Relaxed structures from a DFT study of interstitial H near the interface of Al2SiO5 on GaN(0001)

They can include metastable forms and reference structures, such as a clean host or a free molecule. Learned potentials proposed many of the starting structures, and made any amorphous part.

A periodic cell (Al30Ga75H5N75O76Si15, charge -1), relaxed in r2SCAN:
276
Lattice="11.4785 0 0 -0.4415 11.47 0 0.5053 -0.5656 23.5528" pbc="T T T"
N 3.586 0.925 0.018
N 7.237 8.605 0.033
N 0.994 10.135 0.031
N 0.466 1.664 0.053
N 2.695 3.967 0.081
N 8.076 5.552 0.075
N 10.282 7.844 0.055
N 9.378 10.871 0.069
Ga 8.456 0.726 0.501
Ga 5.383 1.496 0.495
Ga 3.638 7.533 0.538
Ga 10.685 3.004 0.65
Ga 7.57 3.734 0.556
Ga 4.509 4.517 0.581
Ga 1.415 5.297 0.633
Ga 9.876 6.005 0.617
Ga 6.696 6.826 0.625
Ga 5.849 9.832 0.56
Ga 2.818 10.555 0.586
Ga 2.243 2.193 0.684
Ga 0.584 8.331 0.654
Ga 8.935 9.078 0.718
Ga -0.333 11.379 0.712
N 8.465 0.69 2.474
N 5.396 1.446 2.468
N 7.597 3.739 2.518
N 4.514 4.497 2.544
N 3.614 7.554 2.524
N 5.851 9.88 2.518
N 2.759 10.615 2.541
N 2.291 2.195 2.602
N 10.686 2.982 2.587
N 1.422 5.299 2.577
N 9.827 6.038 2.571
N 6.723 6.808 2.577
N 0.561 8.331 2.58
N 8.948 9.093 2.629
N -0.35 11.377 2.623
Ga 6.709 0.187 3.174
Ga 3.643 0.925 3.189
Ga 0.526 1.7 3.245
Ga 8.911 2.466 3.184
Ga 5.831 3.224 3.171
Ga 2.75 4.003 3.189
Ga 11.142 4.764 3.227
Ga 8.047 5.525 3.19
Ga 4.946 6.286 3.175
Ga 1.882 7.065 3.241
Ga 10.278 7.816 3.242
Ga 7.157 8.591 3.208
Ga 4.084 9.334 3.167
Ga 1.003 10.114 3.232
Ga 9.342 10.894 3.217
N 6.708 0.183 5.13
N 3.627 0.932 5.132
N 8.927 2.461 5.136
N 5.832 3.223 5.126
N 2.745 4.008 5.133
N 8.052 5.521 5.144
N 4.95 6.287 5.128
N 4.085 9.336 5.115
N 9.342 10.885 5.147
N 0.535 1.695 5.175
N 11.145 4.754 5.168
N 1.866 7.072 5.182
N 10.276 7.83 5.184
N 7.159 8.588 5.154
N 0.987 10.125 5.165
Ga 11.555 -0.093 5.809
Ga 8.473 0.686 5.799
Ga 5.372 1.448 5.803
Ga 2.311 2.223 5.791
Ga 10.697 2.965 5.816
Ga 7.597 3.73 5.777
Ga 4.51 4.508 5.774
Ga 1.432 5.279 5.805
Ga 9.824 6.037 5.792
Ga 6.71 6.796 5.773
Ga 3.645 7.566 5.8
Ga 8.926 9.097 5.801
Ga 5.83 9.862 5.79
Ga 2.767 10.609 5.796
Ga 0.562 8.363 5.861
N 11.476 -0.115 7.728
N 8.464 0.688 7.745
N 5.334 1.448 7.746
N 2.314 2.277 7.716
N 7.599 3.724 7.728
N 4.513 4.513 7.724
N 9.838 6.038 7.733
N 6.707 6.789 7.721
N 3.651 7.545 7.743
N 5.842 9.857 7.742
N 2.811 10.557 7.714
N 10.717 2.951 7.761
N 1.43 5.301 7.75
N 0.579 8.406 7.81
N 8.924 9.076 7.752
Ga 6.683 0.2 8.348
Ga 8.055 5.527 8.311
Ga 3.523 0.885 8.449
Ga 0.592 1.616 8.431
Ga 8.948 2.464 8.377
Ga 5.808 3.225 8.364
Ga 2.751 4.022 8.378
Ga 11.156 4.74 8.366
Ga 4.947 6.272 8.401
Ga 1.88 7.087 8.401
Ga 10.295 7.837 8.376
Ga 7.158 8.57 8.364
Ga 4.082 9.312 8.414
Ga 9.32 10.861 8.414
Ga 1.019 10.274 8.519
H 1.857 0.414 9.104
N 8.067 5.547 10.241
N 6.715 0.221 10.275
N 8.93 2.491 10.342
N 5.811 3.264 10.316
N 11.157 4.755 10.324
N 1.895 7.041 10.342
N 10.301 7.807 10.319
N 7.14 8.564 10.306
N 0.461 1.714 10.425
N 2.734 3.988 10.357
N 4.934 6.252 10.362
N 4.064 9.295 10.379
N 9.309 10.855 10.407
N 3.676 0.918 10.454
N 0.961 10.119 10.597
Ga 2.276 2.18 10.896
Ga 7.587 3.795 10.85
Ga 9.823 6.038 10.856
Ga 6.711 6.776 10.889
Ga 5.837 9.882 10.892
Ga 8.441 0.709 10.962
Ga 5.42 1.466 10.959
Ga 10.671 3.013 11
Ga 4.488 4.497 11.036
Ga 1.432 5.282 10.959
Ga 0.577 8.294 10.984
Ga 8.907 9.02 11.009
Ga 11.489 -0.071 11.072
Ga 3.64 7.52 11.117
Ga 2.808 10.588 11.139
H 9.004 8.667 12.496
O 6.022 10.332 12.607
O 7.574 3.84 12.706
O 9.788 5.691 12.715
O 6.833 6.416 12.681
O 8.343 1.087 12.841
O 5.465 1.827 12.826
O 2.219 2.109 12.771
O 0.974 8.115 12.814
O 11.073 0.37 12.935
O 11.064 3.165 12.925
O 4.154 4.163 12.915
O 1.19 5.436 12.872
O 3.577 7.068 12.903
O 3.324 10.398 12.909
Al 7.117 2.273 13.417
Al 0.598 1.788 13.521
Al 11.136 4.841 13.494
Al 8.183 5.44 13.505
Al 3.86 2.243 13.602
Al 2.132 6.681 13.777
Al 9.497 0.189 13.895
O 8.132 10.099 14.037
Si 6.444 10.081 14.101
Si 0.553 8.813 14.217
Al 6.336 7.05 14.281
Si 4.261 4.774 14.441
O 1.327 10.208 14.446
Si 2.873 10.79 14.385
O 10.492 8.876 14.497
O 3.46 0.89 14.647
O 8.113 7.044 14.626
O 5.931 8.656 14.644
O 8.727 4.496 14.893
O 5.546 5.604 14.851
Al 8.828 8.636 14.857
O 7.124 2.403 15.092
O 4.076 3.258 15.138
O 2.937 5.521 15.104
O 1.163 7.55 15.134
O 6.459 -0.274 15.159
O 0.774 1.729 15.199
O 11.182 5.254 15.277
O 9.717 0.748 15.483
O 3.543 10.277 15.857
Si 9.748 4.764 16.033
O 8.633 9.225 16.44
Al 0.092 6.755 16.454
Al 5.599 -0.366 16.648
Al 1.046 0.811 16.57
Si 6.66 2.444 16.577
Al 3.604 2.408 16.742
O 5.29 1.529 16.838
O 10.094 3.368 16.849
O 0.746 10.567 16.883
Al 9.478 1.389 17.015
O 1.772 3.514 16.958
Al 2.776 5.053 16.957
O 9.687 6.116 16.969
O 6.597 3.897 17.223
O 2.672 0.978 17.303
O 1.457 6.174 17.438
O 11.151 8.138 17.446
Al 2.648 10.641 17.401
O 7.757 1.607 17.529
Al 11.711 3.242 17.684
O 3.886 6.62 17.691
O 6.706 6.788 17.735
O 3.996 3.89 17.752
Si 8.138 9.706 17.842
O 6.525 10.134 17.759
O 11.301 1.393 17.883
Si 0.383 9.423 17.992
O 9.352 -0.275 18.247
Al 8.425 6.741 18.235
O 2.02 9.062 18.21
O 4.203 10.818 18.222
Si 5.315 6.904 18.522
Al 2.406 7.327 18.453
Al 5.55 4.083 18.595
O 8.426 8.45 18.841
O 11.31 4.105 19.141
Al 5.436 10.069 19.217
O 11.235 10.207 19.221
Al 10.739 0.161 19.254
O 8.818 5.308 19.276
O 4.959 8.31 19.276
Al 7.535 1.728 19.384
O 9.162 2.54 19.424
O 5.374 5.588 19.548
O 6.194 2.818 19.637
Si 9.757 4.085 19.651
O 7.083 0.083 19.965
O 2.064 6.963 20.058
O 10.678 0.904 20.907
O 5.349 10.023 21.08
O 1.743 -0.373 21.294
O 7.669 1.979 21.334
O 1.416 2.566 21.3
O 10.121 3.805 21.279
O 2.326 4.724 21.302
O 9.387 7.304 21.289
O 6.356 7.494 21.334
O 8.04 9.858 21.336
O 4.609 2.615 21.411
O 0.235 8.641 21.443
O 2.93 9.048 21.352
Al 9.435 2.14 21.547
Si 6.241 2.935 21.513
O 6.702 4.478 21.492
Al 5.672 5.873 21.505
O 0.267 6.014 21.458
Si 2.426 6.351 21.497
O 4.055 6.679 21.497
Al 4.608 8.436 21.524
Si 6.753 10.803 21.477
Al 0.458 4.23 21.572
Al 7.931 8.139 21.686
Al 0.83 0.99 21.755
Al 3.048 3.205 21.791
Si 1.519 9.59 21.81
Si 10.871 7.311 21.852
H 4.043 0.36 22.551
H 8.544 4.998 22.608
H 9.883 10.229 22.603
N 7.177 -0.339 23.247
N 9.465 1.934 23.433
N 6.315 2.692 23.41
N 2.313 6.522 23.362
N 11.691 4.169 23.509
N 5.476 5.716 23.521
N 4.63 8.736 23.486

A periodic cell (Al30Ga75H5N75O76Si15, charge -1), relaxed in r2SCAN:
276
Lattice="11.4785 0 0 -0.4415 11.47 0 0.5053 -0.5656 23.5528" pbc="T T T"
N 3.592 0.928 0.019
N 10.283 7.851 0.049
N 7.237 8.611 0.033
N 0.998 10.141 0.026
N 0.471 1.671 0.051
N 2.697 3.97 0.076
N 8.075 5.556 0.067
N 9.383 10.878 0.064
Ga 8.46 0.73 0.499
Ga 5.386 1.499 0.501
Ga 3.642 7.54 0.536
Ga 10.687 3.011 0.645
Ga 7.572 3.739 0.554
Ga 4.509 4.521 0.581
Ga 1.416 5.298 0.626
Ga 9.877 6.009 0.604
Ga 6.698 6.829 0.621
Ga 0.587 8.335 0.647
Ga 5.847 9.837 0.562
Ga 2.821 10.559 0.586
Ga 2.249 2.197 0.682
Ga 8.937 9.086 0.713
Ga -0.329 11.384 0.709
N 8.47 0.694 2.472
N 5.399 1.448 2.478
N 7.6 3.744 2.515
N 4.513 4.502 2.546
N 3.623 7.566 2.523
N 5.844 9.887 2.522
N 2.76 10.621 2.542
N 2.301 2.196 2.601
N 10.687 2.99 2.583
N 1.428 5.294 2.57
N 9.827 6.042 2.555
N 6.726 6.81 2.572
N 0.566 8.334 2.573
N 8.946 9.103 2.622
N -0.343 11.386 2.62
Ga 6.719 0.19 3.178
Ga 3.645 0.924 3.203
Ga 0.532 1.714 3.235
Ga 8.912 2.469 3.182
Ga 5.835 3.231 3.169
Ga 2.753 4 3.195
Ga 11.142 4.776 3.219
Ga 8.051 5.53 3.188
Ga 4.949 6.292 3.174
Ga 1.89 7.061 3.222
Ga 10.275 7.819 3.222
Ga 7.153 8.596 3.199
Ga 4.077 9.346 3.184
Ga 1.006 10.118 3.228
Ga 9.351 10.902 3.216
N 6.727 0.184 5.135
N 8.927 2.461 5.134
N 5.838 3.23 5.124
N 2.75 3.992 5.148
N 8.056 5.527 5.142
N 4.951 6.291 5.127
N 7.144 8.595 5.139
N 4.063 9.357 5.143
N 9.365 10.894 5.147
N 3.631 0.926 5.158
N 0.545 1.725 5.163
N 11.143 4.774 5.16
N 1.883 7.055 5.154
N 10.268 7.834 5.154
N 0.985 10.123 5.161
Ga 11.577 -0.064 5.797
Ga 8.497 0.681 5.822
Ga 5.393 1.451 5.788
Ga 2.315 2.212 5.812
Ga 10.69 2.989 5.792
Ga 7.605 3.737 5.776
Ga 4.515 4.512 5.774
Ga 1.437 5.275 5.798
Ga 9.824 6.059 5.803
Ga 6.712 6.802 5.769
Ga 3.645 7.57 5.799
Ga 0.563 8.334 5.806
Ga 8.918 9.102 5.78
Ga 5.823 9.869 5.795
Ga 2.734 10.614 5.849
N 11.582 0.006 7.708
N 5.38 1.453 7.732
N 10.691 3.009 7.739
N 7.608 3.731 7.726
N 4.51 4.511 7.724
N 1.445 5.263 7.743
N 9.838 6.079 7.741
N 6.703 6.787 7.716
N 3.659 7.56 7.743
N 0.612 8.3 7.719
N 8.875 9.077 7.699
N 5.801 9.872 7.746
N 8.525 0.661 7.767
N 2.322 2.215 7.779
N 2.692 10.601 7.81
Ga 6.735 0.192 8.347
Ga 8.068 5.543 8.312
Ga 7.14 8.58 8.346
Ga 3.626 0.899 8.415
Ga 0.528 1.729 8.378
Ga 8.943 2.455 8.378
Ga 5.826 3.242 8.361
Ga 2.761 4.003 8.393
Ga 11.146 4.788 8.361
Ga 4.952 6.28 8.4
Ga 1.901 7.05 8.382
Ga 10.3 7.922 8.415
Ga 4.037 9.338 8.435
Ga 0.846 10.111 8.514
Ga 9.448 10.794 8.473
H 10.731 9.662 9.141
N 8.068 5.544 10.242
N 6.7 0.235 10.272
N 8.942 2.496 10.345
N 5.811 3.268 10.311
N 11.17 4.743 10.318
N 1.898 7.059 10.327
N 7.148 8.568 10.29
N 3.639 0.919 10.389
N 0.499 1.681 10.357
N 2.74 4.003 10.366
N 4.941 6.26 10.361
N 10.307 7.767 10.375
N 4.077 9.302 10.394
N 9.271 10.882 10.489
N 1.029 10.188 10.599
Ga 5.396 1.473 10.932
Ga 2.281 2.198 10.884
Ga 7.593 3.796 10.852
Ga 9.826 6.014 10.875
Ga 6.721 6.785 10.887
Ga 5.855 9.884 10.885
Ga 8.419 0.725 10.987
Ga 10.7 2.993 10.973
Ga 4.498 4.51 11.041
Ga 1.431 5.303 10.954
Ga 0.584 8.333 10.969
Ga 8.912 9.014 11.03
Ga 11.483 -0.083 11.071
Ga 3.644 7.525 11.112
Ga 2.839 10.6 11.156
H 8.927 8.609 12.511
O 6.048 10.339 12.597
O 7.551 3.846 12.707
O 9.784 5.653 12.727
O 6.835 6.422 12.681
O 5.441 1.824 12.803
O 2.234 2.091 12.756
O 1 8.154 12.796
O 11.085 0.386 12.934
O 8.332 1.114 12.86
O 11.103 3.156 12.893
O 4.157 4.174 12.917
O 1.19 5.454 12.866
O 3.582 7.076 12.898
O 3.368 10.471 12.925
Al 7.09 2.28 13.414
Al 0.616 1.782 13.522
Al 11.149 4.829 13.487
Al 8.177 5.434 13.513
Al 3.86 2.258 13.607
Al 2.136 6.693 13.771
Al 9.501 0.213 13.892
O 8.141 10.123 14.039
Si 6.453 10.097 14.097
Si 0.565 8.835 14.203
Al 6.348 7.065 14.279
Si 4.267 4.792 14.442
O 1.35 10.223 14.441
Si 2.887 10.823 14.4
O 10.503 8.91 14.469
O 8.124 7.053 14.625
O 5.943 8.672 14.64
O 3.454 0.926 14.684
Al 8.84 8.651 14.837
O 8.707 4.495 14.911
O 5.551 5.624 14.852
O 7.086 2.421 15.086
O 4.083 3.278 15.139
O 2.938 5.535 15.1
O 1.154 7.558 15.116
O 6.456 -0.259 15.153
O 0.785 1.74 15.201
O 11.181 5.249 15.268
O 9.723 0.774 15.479
O 3.553 10.298 15.866
Si 9.749 4.768 16.032
Al 0.093 6.761 16.445
O 8.645 9.232 16.426
Al 1.053 0.826 16.576
Si 6.656 2.456 16.579
Al 5.608 -0.357 16.651
Al 3.609 2.409 16.735
O 5.291 1.536 16.847
O 10.096 3.378 16.858
O 0.754 10.58 16.877
Al 9.482 1.401 17.016
O 1.768 3.525 16.956
Al 2.777 5.058 16.954
O 9.699 6.124 16.965
O 6.597 3.908 17.23
O 2.673 0.99 17.321
O 1.459 6.185 17.429
O 11.157 8.15 17.43
Al 2.655 10.655 17.412
O 7.759 1.617 17.523
Al 11.713 3.253 17.692
O 3.889 6.627 17.689
O 6.71 6.796 17.732
O 6.532 10.142 17.75
O 3.994 3.894 17.751
Si 8.147 9.713 17.828
O 11.305 1.403 17.885
Si 0.387 9.433 17.982
O 9.358 -0.266 18.237
Al 8.43 6.749 18.228
O 2.023 9.071 18.207
O 4.213 10.826 18.228
Al 2.408 7.334 18.449
Si 5.319 6.91 18.519
Al 5.545 4.087 18.598
O 8.434 8.459 18.829
O 11.314 4.11 19.153
Al 5.448 10.074 19.215
O 11.237 10.212 19.214
Al 10.742 0.167 19.25
O 8.821 5.316 19.27
O 4.968 8.316 19.274
Al 7.535 1.733 19.38
O 9.162 2.546 19.422
O 5.377 5.594 19.547
O 6.193 2.82 19.636
Si 9.756 4.091 19.651
O 7.091 0.085 19.961
O 2.067 6.967 20.053
O 10.679 0.909 20.904
O 5.354 10.029 21.079
O 1.744 -0.367 21.29
O 7.669 1.981 21.333
O 1.417 2.57 21.293
O 10.116 3.811 21.279
O 2.329 4.729 21.297
O 9.388 7.312 21.285
O 6.359 7.498 21.333
O 2.933 9.054 21.347
O 8.044 9.863 21.337
O 4.609 2.613 21.41
O 0.238 8.647 21.438
Al 9.435 2.144 21.545
Si 6.24 2.936 21.512
O 6.699 4.479 21.491
Al 5.674 5.878 21.503
O 0.267 6.02 21.452
Si 2.429 6.356 21.492
O 4.058 6.685 21.493
Al 4.611 8.442 21.521
Si 6.757 10.809 21.477
Al 0.458 4.235 21.559
Al 7.931 8.145 21.687
Al 0.832 0.995 21.752
Al 3.049 3.208 21.786
Si 10.873 7.317 21.847
Si 1.523 9.596 21.806
H 4.053 0.365 22.552
H 8.54 5 22.6
H 9.888 10.238 22.598
N 7.18 -0.335 23.248
N 9.466 1.938 23.431
N 6.316 2.695 23.412
N 2.316 6.525 23.358
N 11.693 4.173 23.498
N 5.476 5.72 23.519
N 4.632 8.741 23.482

A periodic cell (Al30Ga75H5N75O76Si15, charge -1), relaxed in r2SCAN:
276
Lattice="11.4785 0 0 -0.4415 11.47 0 0.5053 -0.5656 23.5528" pbc="T T T"
N 3.598 0.92 0.018
N 0.477 1.661 0.049
N 7.247 8.604 0.038
N 1.003 10.134 0.027
N 2.703 3.963 0.075
N 8.082 5.552 0.068
N 10.29 7.846 0.054
N 9.39 10.867 0.067
Ga 8.468 0.719 0.498
Ga 5.394 1.493 0.493
Ga 7.577 3.734 0.548
Ga 3.65 7.532 0.538
Ga 10.695 3.002 0.643
Ga 4.516 4.515 0.577
Ga 1.424 5.294 0.624
Ga 9.883 6.004 0.607
Ga 6.705 6.824 0.627
Ga 5.856 9.829 0.564
Ga 2.826 10.549 0.586
Ga 2.254 2.19 0.68
Ga 0.591 8.331 0.652
Ga 8.945 9.079 0.725
Ga -0.323 11.376 0.711
N 8.482 0.68 2.471
N 5.412 1.444 2.465
N 7.602 3.742 2.507
N 4.52 4.497 2.54
N 3.631 7.557 2.525
N 5.857 9.876 2.524
N 2.766 10.608 2.541
N 2.304 2.187 2.598
N 10.695 2.978 2.58
N 1.436 5.297 2.567
N 9.833 6.04 2.558
N 6.732 6.807 2.58
N 0.568 8.335 2.58
N 8.958 9.097 2.638
N -0.336 11.374 2.623
Ga 6.726 0.183 3.169
Ga 3.66 0.916 3.181
Ga 0.537 1.698 3.241
Ga 8.912 2.464 3.165
Ga 5.839 3.228 3.167
Ga 2.76 3.996 3.187
Ga 11.15 4.767 3.208
Ga 8.058 5.523 3.189
Ga 4.956 6.282 3.181
Ga 1.895 7.067 3.225
Ga 10.284 7.811 3.24
Ga 7.167 8.589 3.213
Ga 4.09 9.336 3.179
Ga 1.012 10.116 3.241
Ga 9.365 10.895 3.233
N 6.734 0.175 5.125
N 3.659 0.913 5.122
N 8.913 2.457 5.106
N 5.834 3.23 5.121
N 2.749 3.989 5.13
N 11.152 4.76 5.139
N 8.063 5.521 5.143
N 4.957 6.281 5.135
N 4.087 9.345 5.137
N 0.547 1.698 5.172
N 1.883 7.08 5.157
N 10.281 7.823 5.182
N 7.172 8.588 5.161
N 0.997 10.13 5.185
N 9.384 10.89 5.175
Ga 8.495 0.686 5.796
Ga 5.405 1.449 5.778
Ga 2.335 2.194 5.779
Ga 10.681 2.975 5.763
Ga 7.6 3.734 5.771
Ga 4.501 4.502 5.797
Ga 1.442 5.284 5.776
Ga 9.839 6.025 5.805
Ga 6.72 6.791 5.779
Ga 3.655 7.564 5.799
Ga 0.568 8.348 5.835
Ga 8.943 9.098 5.808
Ga 5.843 9.862 5.793
Ga 2.77 10.615 5.82
Ga 11.591 -0.069 5.859
N 8.502 0.671 7.743
N 5.412 1.45 7.723
N 2.385 2.134 7.696
N 10.621 2.963 7.672
N 7.581 3.736 7.722
N 4.465 4.496 7.743
N 1.454 5.351 7.686
N 9.863 6.016 7.743
N 6.714 6.787 7.727
N 3.667 7.565 7.742
N 5.841 9.861 7.745
N 11.589 -0.045 7.819
N 0.574 8.382 7.786
N 8.949 9.094 7.758
N 2.768 10.593 7.783
Ga 6.732 0.186 8.348
Ga 8.077 5.527 8.316
Ga 3.668 0.903 8.392
Ga 0.568 1.825 8.43
Ga 8.919 2.468 8.359
Ga 5.801 3.252 8.364
Ga 2.642 3.962 8.423
Ga 11.234 4.683 8.397
Ga 4.941 6.257 8.404
Ga 1.902 7.077 8.381
Ga 10.291 7.807 8.371
Ga 7.17 8.572 8.364
Ga 4.086 9.318 8.43
Ga 9.382 10.879 8.431
Ga 0.993 10.166 8.476
H 1.003 3.451 9.05
N 8.075 5.554 10.249
N 6.719 0.224 10.275
N 8.961 2.49 10.331
N 5.833 3.263 10.316
N 1.907 7.047 10.325
N 10.311 7.824 10.315
N 7.151 8.569 10.306
N 3.642 0.916 10.375
N 0.501 1.642 10.434
N 2.797 4.015 10.425
N 11.141 4.791 10.374
N 4.951 6.264 10.367
N 4.079 9.298 10.386
N 9.312 10.852 10.418
N 0.991 10.158 10.499
Ga 7.615 3.792 10.849
Ga 5.404 1.467 10.932
Ga 2.287 2.213 10.899
Ga 9.822 6.06 10.883
Ga 6.722 6.782 10.896
Ga 0.595 8.313 10.944
Ga 5.852 9.883 10.898
Ga 8.45 0.718 10.96
Ga 10.72 3.006 10.978
Ga 1.444 5.285 10.964
Ga 8.913 9.021 11.012
Ga 11.49 -0.09 11.078
Ga 4.532 4.512 11.064
Ga 3.647 7.518 11.115
Ga 2.822 10.596 11.111
H 9.004 8.648 12.495
O 6.01 10.328 12.615
O 7.578 3.834 12.705
O 9.785 5.697 12.742
O 6.832 6.413 12.693
O 8.346 1.086 12.838
O 5.454 1.811 12.801
O 2.244 2.092 12.773
O 0.97 8.18 12.766
O 11.085 0.352 12.945
O 11.095 3.158 12.912
O 4.199 4.166 12.948
O 1.198 5.458 12.881
O 3.582 7.09 12.905
O 3.308 10.462 12.888
Al 7.109 2.264 13.404
Al 0.615 1.775 13.517
Al 11.147 4.84 13.484
Al 8.181 5.432 13.518
Al 3.874 2.25 13.613
Al 2.162 6.664 13.794
Al 9.502 0.19 13.895
O 8.137 10.099 14.028
Si 6.45 10.082 14.105
Si 0.56 8.824 14.191
Al 6.35 7.056 14.294
Si 2.876 10.809 14.383
Si 4.294 4.77 14.473
O 10.502 8.884 14.493
O 1.34 10.212 14.45
O 8.123 7.049 14.635
O 3.472 0.905 14.673
O 5.937 8.66 14.655
O 8.712 4.489 14.913
O 5.568 5.615 14.883
Al 8.839 8.641 14.854
O 7.091 2.405 15.078
O 2.959 5.519 15.116
O 1.165 7.546 15.096
O 6.471 -0.27 15.162
O 0.784 1.724 15.197
O 4.095 3.257 15.161
O 11.182 5.248 15.271
O 9.714 0.76 15.479
O 3.553 10.279 15.85
Si 9.752 4.762 16.035
Al 0.099 6.755 16.434
O 8.643 9.244 16.431
Al 5.608 -0.371 16.649
Al 1.059 0.819 16.575
Si 6.662 2.443 16.573
Al 3.62 2.397 16.753
O 5.3 1.521 16.852
O 10.101 3.369 16.856
O 0.756 10.573 16.88
Al 9.488 1.395 17.015
O 1.772 3.514 16.964
Al 2.781 5.046 16.968
O 9.697 6.115 16.97
O 6.596 3.895 17.222
O 2.681 0.977 17.316
O 1.462 6.18 17.425
O 11.159 8.142 17.418
Al 2.655 10.638 17.397
O 7.767 1.611 17.521
Al 11.715 3.244 17.695
O 3.892 6.615 17.697
O 6.713 6.788 17.736
O 3.998 3.883 17.767
Si 8.147 9.709 17.838
O 6.532 10.133 17.758
O 11.309 1.394 17.885
Si 0.387 9.423 17.98
O 9.357 -0.27 18.247
Al 8.434 6.74 18.233
O 2.024 9.058 18.203
O 4.209 10.807 18.22
Si 5.323 6.901 18.524
Al 2.41 7.325 18.45
Al 5.556 4.079 18.599
O 8.439 8.45 18.83
O 11.318 4.105 19.154
Al 5.445 10.066 19.217
O 11.236 10.198 19.213
Al 10.747 0.157 19.252
O 8.823 5.307 19.275
O 4.969 8.306 19.279
Al 7.544 1.723 19.378
O 9.169 2.538 19.422
O 6.205 2.814 19.636
O 5.385 5.585 19.55
Si 9.76 4.084 19.654
O 7.089 0.078 19.962
O 2.07 6.958 20.055
O 10.686 0.901 20.904
O 5.356 10.022 21.081
O 1.751 -0.376 21.287
O 7.676 1.971 21.333
O 1.423 2.563 21.293
O 10.122 3.802 21.281
O 2.332 4.723 21.3
O 9.393 7.305 21.288
O 6.366 7.492 21.337
O 8.048 9.856 21.334
O 4.615 2.612 21.405
O 0.243 8.64 21.44
O 2.938 9.042 21.35
Al 9.442 2.134 21.546
Si 6.249 2.93 21.509
O 6.71 4.473 21.491
Al 5.683 5.87 21.505
O 0.269 6.012 21.455
Si 2.437 6.35 21.494
O 4.065 6.675 21.495
Al 4.617 8.433 21.522
Si 6.761 10.801 21.476
Al 0.463 4.229 21.562
Al 7.938 8.139 21.692
Al 0.84 0.986 21.75
Al 3.055 3.202 21.785
Si 1.528 9.587 21.806
Si 10.878 7.311 21.85
H 4.056 0.353 22.55
H 8.546 5 22.601
H 9.898 10.222 22.602
N 7.187 -0.343 23.247
N 9.472 1.929 23.431
N 6.322 2.689 23.406
N 2.322 6.522 23.36
N 11.699 4.166 23.501
N 5.486 5.714 23.52
N 4.64 8.733 23.485
